First-principles data

At the r2SCAN meta-GGA level, hexagonal SrAlGe (No. 187) shows a quadrupole coupling size (Al) of 0.492 MHz, a highest NQR line (Al) of 0.148 MHz, a field gradient Vzz (Ge) of -0.67 ×10²¹ V/m², a field gradient's asymmetry (Ge) of 0.00, a quadrupole coupling size (Ge) of 3.16 MHz and a highest NQR line (Ge) of 0.527 MHz.
At the r²SCAN+SOC level, rhombohedral TlCaTeBr (No. 160) shows a r2SCAN gap with the coupling of 2.04 eV.